Simulation summary

ωB97M-V/C-PCM//B3LYP-D4 with no outer waters gives the formation of [Ru(NH3)3(H2O)3]³⁺ from [Ru(NH3)2(H2O)4]³⁺ and NH3 in water with loss of H2O (remark: the same calculation in ωB97M-V/SMD missed its lab check) a decadic logarithm of the complexation constant at 25 °C of 10.9.